DFT results

HfO₂ (Pbcn, SG 60) with magnesium at 3.12% of cation sites, charge neutrality being kept by oxygen vacancies at 1.56% of oxygen sites, epitaxially strained to the (001) plane of the polar phase at -1% biaxial strain, in its own lowest-energy orientation, single Hf₃₁MgO₆₃ SQS; PBEsol (remark: not checked against measurements); shortest pseudocubic lattice parameter 4.965 Å; intermediate pseudocubic lattice constant 5.168 Å; longest pseudocubic lattice parameter 5.656 Å
gas-phase reaction Al(N(CH3)2)2(dmap) → Al(N(CH3)2)(dmap) + N(CH3)2, dmap: 1-dimethylamino-2-propoxide; r²SCAN-D4//PBE0-D3(BJ) (remark: not checked against measurements); ΔH_rxn at 298 K 363.8 kJ/mol
α-cristobalite SiO₂(101) surface with 4.9 single silanol groups per nm², Hf atom (in C10H26HfN3; bonded to 3 N, and to 2 O of the surface) of the adsorbed product of the step O-Hf(NEt2)3* → O-Hf(NHEt)(NEt2)2* + CH2=CH2 (earlier: Hf(NEt2)4 binds at O-H and loses NEt2 as HNEt2), surface coverage 0.61 nm⁻²; r²SCAN ΔSCF on r²SCAN+rVV10 geometries (remark: its lab check passed, but had no case like this; its calibration, in a metal, may not carry over; the product may have lower forms; less sure for a transition metal in a compound); binding energy E_b of the hafnium 4f7/2 level with respect to the vacuum level of the surface without adsorbates (calibrated to one measured line) 20.92 eV
Ti lattice-matched in-plane to an Ag(111) substrate; PBEsol (remark: the same calculation in r2SCAN+rVV10 missed its lab check on wetting); energy per atom to add ML 1, referenced to strain-free bulk metal (negative if wetting) 0.69 eV; ΔE per atom for adding monolayer 2 from unstrained bulk metal -0.20 eV; ΔE per atom for adding monolayer 3 from unstrained bulk metal 0.07 eV; excess surface energy of the monolayer-covered substrate over the bare substrate, bulk-metal reference 1.55 J m⁻²; binding energy per atom of the first monolayer relative to free atoms (positive = bound) 5.13 eV; burial energy per atom of the first monolayer, below the substrate's top layer -0.58 eV
gaseous LaFCl, name: chlorofluorolanthanum; ωB97M-V//ωB97X-D3(BJ) (remark: not checked against measurements); adiabatic ionisation energy 5.71 eV
one Pd atom on free-standing monolayer 1T-HfS2 with one S vacancy in the upper face; RPBE on r²SCAN+rVV10 geometries (remark: the same calculation in r2SCAN+rVV10 missed its lab check); E_bind at the most favourable binding site, free-atom reference, positive when bound 3.90 eV; penetration transition-state energy vs. free atom -1.22 eV; relative energy of the deepest site (zero: adatom on pristine sheet) -1.39 eV; energy relative to an adatom on the pristine sheet at the transition state for passing through 1.28 eV
first saddle point on the reaction path for Ge–O bond rupture by H₃PO₄ in water-solvated Ge(OH)F₂-OGe(OH)₃ (cluster model for GeO₂), 3 further explicit waters, etchant at 1 mol/L, associative path; at this point: Ge-O forms; B3LYP-D4/C-PCM; length of the Ge–O bond to the leaving group 1.740 Å; imaginary frequency magnitude 57 1/cm; interatomic distance r(Ge-O) for the developing bond 2.905 Å; angle of the bond being formed to the leaving-group bond 79 deg
hydroxylated m-HfO₂(1̄11) with 2.3 terminal and 2.3 bridging OH groups per nm², reaction O-H* + ZnEt2 → O-ZnEt* + C2H6 (first ligand exchange), cell cross-section 1.31 nm² parallel to the surface; transition-state theory on rev-vdW-DF2//r²SCAN+rVV10 (remark: r2SCAN+rVV10 missed its lab check on barriers; a higher saddle may lie on the way); log10 of the rate constant in s⁻¹ from the adsorbed state at 100 °C 3.0; log10 of the rate constant in s⁻¹ from the adsorbed state at 200 °C 5.1; log10 of the rate constant in s⁻¹ from the adsorbed state at 300 °C 6.6; log10 of the rate constant in s⁻¹ from the adsorbed state at 400 °C 7.5
adsorbate-free (111) surface of CoSi₂ with Si/Co/Si as its top three atomic layers, O atom (bonded to H and C; donating an H bond to O) of intact adsorbed acetylacetone (enol), surface coverage 0.91 nm⁻²; r²SCAN on r²SCAN+rVV10 geometries; Q_Bader of O (ground state) -1.23 e; Q_Bader of O (final state, incl. core-hole charge) -0.80 e; screening electrons gained by the adsorbate with the core hole (Bader count, which overstates charge transfer) 0.67
bare RuAl(110) surface, surface Ru atom (bonded to 6 Al and 4 Ru, and to O of the adsorbate; level with the adsorbate-free surface's top heavy atom) beside intact adsorbed acetic acid, surface coverage 1.00 nm⁻²; RPBE ΔSCF on r²SCAN+rVV10 geometries (remark: its lab check passed, but had no case like this; its calibration, in a metal, may not carry over); ruthenium 3d5/2 electron binding energy below the Fermi level after calibration against a single experimental peak 278.68 eV
a-Zr₆₁Ni₃₉, non-spin-polarized DFT, bonding tolerance of 0.45 Å on the covalent radii sum; r²SCAN (remark: a learned potential made the glass); mean number of Ni neighbours of Ni 1.74; mean number of Zr neighbors around Ni 7.74; mean number of Ni neighbors around Zr 4.95; mean number of Zr neighbours of Zr 9.42
bare Mo(110), N atom (bonded to 3 Mo of the surface) of adsorbed atomic N, coverage 0.89 per nm²; r²SCAN ΔSCF on r²SCAN+rVV10 geometries; nitrogen 1s electron binding energy below the Fermi level after calibration against a single experimental peak 396.36 eV
bare W(110) versus amorphous Si3N4 with 4.3 NH2 and 4.3 NH per nm², initial uptake of Mo(CO)6 after the inhibitor (dimethylamino)trimethylsilane (100 Pa; a full layer wherever it stays), precursor at 10 Pa; transition-state theory on optB88-vdW//r²SCAN+rVV10 (no better than guessing on published processes) (remark: r2SCAN+rVV10 missed its lab check on sticking probabilities; first steps on ideal surfaces, not a film's selectivity; one patch of a glass that a learned potential made; the slab has a lower form; this approach missed its lab check on selectivity; uptake on W(110) is rough); log10[uptake rate on W(110) / uptake rate on Si₃N₄] at 150 °C 8.2; log10[uptake rate on W(110) / uptake rate on Si₃N₄] at 250 °C 6.3; log10[uptake rate on W(110) / uptake rate on Si₃N₄] at 350 °C 5.0
Ga DB (As_2O back-bonded) near Al₂O₃/GaAs(001) with Ga termination, 0.8 Å into the GaAs from interface 1, the upper cation-terminated (001) face of GaAs against Al2O3, total charge 0, reaction: Ga-H → H in one of that atom's back bonds; RPBE + transition-state theory with a kT/h prefactor (remark: one path at one site in one model; not checked against measurements); lg(k_f/s⁻¹), ZPE-corrected, at 125 °C -6.7; lg(k_f/s⁻¹), ZPE-corrected, at 400 °C 1.5; log10(k_rev/s⁻¹) with zero-point energy correction at 125 °C 9.4; log10(k_rev/s⁻¹) with zero-point energy correction at 400 °C 11.1
amorphous In-Ga-Zn-O (In:Ga:Zn = 1:3:2), O atom (bonded to 2 Ga and 2 Zn; 2.91 Å from the defect) at an O vacancy (charge 0; the missing O was bonded to 1 Ga and 3 Zn; nearest metals Zn at 1.4 Å, Ga at 1.6 Å, Zn at 2.0 Å, Zn at 2.0 Å and Ga at 3.1 Å); r²SCAN (remark: not checked against measurements; a learned potential made the glass; with the core hole its sign may differ); initial-state ΔBE(O 1s) vs. the O mean in the defect-free film 0.12 eV; initial-state oxygen 1s core-electron binding energy minus that of the same atom without the defect 0.07 eV
alpha-Al2O3 in R-3c, Pd on Al's site, charge +1; r²SCAN; average net Bader charge of 6 oxygen atoms at a distance of 2.0 Å from the defect centre -1.38 e; net Bader charge of one aluminum atom located 2.7 Å from the centre of the defect 2.51 e; average net Bader charge of 3 aluminum atoms at a distance of 2.8 Å from the defect centre 2.51 e; average net Bader charge of 3 oxygen atoms at a distance of 3.2 Å from the defect centre -1.67 e; average net Bader charge of 2 aluminum atoms at a distance of 3.3 Å from the defect centre 2.51 e
fluorinated (1̄11)-oriented slab of monoclinic ZrO₂ with 18.0 × 10¹⁴ fluorine atoms per cm², ligand transfer F* + BCl3 → Cl* + BFCl2, which hands Cl to a top Zr atom (originally bonded to 5 F and 3 O), simulation cell with a 1.33 nm² cross-section parallel to the surface; ωB97M-V//r²SCAN+rVV10 (remark: r2SCAN+rVV10 missed its lab check on barriers; a higher saddle may lie on the way; includes a rearrangement after desorption; the starting site has a lower form; the surface is metastable, as it has a lower form); overall energy barrier, desorption included (largest energy rise from any state to any later state) 0.40 eV
reaction Al(dmap)Cl* → AlCl* + dmap* on Al-terminated θ-CuAl2(001), dmap: 1-dimethylamino-2-propoxide; rev-vdW-DF2 (remark: DFT didn't follow the whole path); Al–O distance in the transition state, breaking bond 2.71 Å; magnitude of the imaginary frequency at the transition state in the rigid-slab approximation 81 1/cm; Bader charge on the adsorbate in the transition state (net) -1.18 e; zero-point vibrational energy correction to the forward reaction barrier -0.05 eV
amorphous In-Ga-Zn oxide (In:Ga:Zn = 4:2:3), O atom (neighbours Ga at 1.80 Å (which has 4 O), Zn at 2.08 Å (4 O), In at 2.12 Å (5 O)), defect-free, quenched sample 6; LAK ΔSCF on r²SCAN geometries (remark: not checked against measurements; a learned potential made the glass); O 1s core-level binding energy shift relative to the O average in the defect-free film 0.26 eV
the reaction SiH4* → SiH3* + H* on Si-terminated tetragonal MoSi2(112) precovered with 16.9 Si per nm², 1.24 nm² cell; harmonic transition-state theory on optB88-vdW//rev-vdW-DF2 (remark: the same calculation in rev-vdW-DF2 missed its lab check on clean surfaces' barriers; the layer has a lower arrangement that the search missed; the surface itself rearranges; counts from the reactant's rearranged layer); log10 of the fraction of gas-phase collisions with the surface that lead to reaction at 300 °C -2.2
bare Co(0001), C atom (in C10H8Co; bonded to 2 C and Co, and to 2 Co of the surface; one of 2 alike) of reacted CoCp2 (split into C10H8Co (on Co) and 2 × H (on Co)), coverage 1.19 per nm²; r²SCAN ΔSCF on r²SCAN+rVV10 geometries (remark: not checked against measurements; other products may be lower); E_B(C 1s) + Φ(adsorbate-free surface) − E_B(C 1s of C bonded to 4 H in gas-phase CH₄) -1.70 eV; initial-state contribution to ΔCEBE(C 1s) w.r.t. C bonded to 4 H in an isolated CH₄ molecule, with the work function φ of the adsorbate-free slab added 2.77 eV; screening contribution to the C 1s binding energy shift with respect to C bound to 4 H in gaseous CH₄, with the work function of the adsorbate-free surface added -4.47 eV
gaseous OsO3F, name: fluorotrioxoosmium; binary-encounter-Bethe (BEB) theory on Hartree-Fock orbitals with an ωB97M-V threshold (remark: not checked against measurements; its ionization threshold is unsure; Hartree-Fock's electronic state may differ from DFT's); total electron ionization cross section at 100 eV 8.12 Å²; total electron ionization cross section at 200 eV 7.37 Å²; total electron ionization cross section at 500 eV 4.81 Å²; total electron ionization cross section at 1000 eV 3.05 Å²
ordered Hf₀.₅Zr₀.₅O₂ in Pc, Co_{Hf}, atomically ordered alloy, global-minimum geometry for each charge state q; r²SCAN (remark: the supercell may bias an open shell's anisotropy; not checked against measurements); lowest eigenvalue of the elastic dipole tensor in charge state -2, with the Fermi level at the VBM (positive for lattice expansion) -1.1 eV; elastic dipole P_mid (intermediate eigenvalue, positive for outward expansion of the crystal), charge -2, E_F = VBM 5.1 eV; maximum principal elastic dipole, charge -2, E_F − E_VBM = 0 (positive for expansion) 6.1 eV
silver cluster (n = 6) on a bare GaAs(110) substrate, lowest-energy isomer identified, without surface reaction; rev-vdW-DF2 (remark: the same calculation in r2SCAN+rVV10 missed its lab check; a larger cell may hold a lower, longer shape; the flat form isn't level); per-atom dissociation energy of the supported cluster into isolated adatoms 0.53 eV; binding energy of one atom to the rest of the adsorbed cluster, relative to an isolated adatom (positive if bound) 0.89 eV; excess energy per atom relative to the bulk metal 0.62 eV; average energy per atom needed to remove all atoms of the cluster from the surface to vacuum as free atoms 2.14 eV; fragmentation energy into adsorbed clusters of 4 and 2 atoms 0.36 eV; fragmentation energy into adsorbed clusters of 3 and 3 atoms 0.62 eV